* Al(dmap)(CH3)2 adsorbed on Al-terminated θ-CuAl2(001), dmap: 1-dimethylamino-2-propoxide: rev-vdW-DF2 shortest Al(adsorbate)–Al(surface) bond length 2.79 angstrom, shortest O–Al bond length between adsorbate and surface 1.90 angstrom, shortest N–Al bond length between adsorbate and surface 2.24 angstrom, r(Al–C) within the adsorbate 1.99 angstrom, d(C–C) in the adsorbate 1.53 angstrom, r(Al–O) within the adsorbate 1.89 angstrom
* AlH(acac) adsorbed on Al-terminated RuAl(100), acac: acetylacetonate: rev-vdW-DF2 shortest Al(adsorbate)–Al(surface) bond length 2.62 angstrom, shortest Al–Ru bond length between adsorbate and surface 2.71 angstrom, shortest O–Al bond length between adsorbate and surface 1.85 angstrom, shortest C–Al bond length between adsorbate and surface 2.20 angstrom, longest C–C bond in the adsorbed species 1.52 angstrom, r(Al–O) within the adsorbate 1.87 angstrom